Computed values

r2SCAN meta-GGA predicts that an O atom (bonded to 1 In, 2 Ga and 1 Zn; 3.20 Å from the defect) at an O vacancy (charge +2; the missing O was bonded to 1 In, 1 Ga and 1 Zn; nearest metals Ga at 2.3 Å, In at 2.5 Å, Zn at 2.7 Å, Ga at 2.7 Å and Ga at 3.2 Å) in amorphous-phase InGaZnO4 (remark: not checked against measurements; a learned potential made the glass; without the cell's charged background, about 0.2 eV higher per unit of positive charge; with the core hole its sign may differ) has an initial-state O 1s binding-energy shift (relative to its element's mean in the defect-free film) of 0.64 eV and an initial-state O 1s binding-energy shift (relative to the same atom without the defect) of 0.17 eV.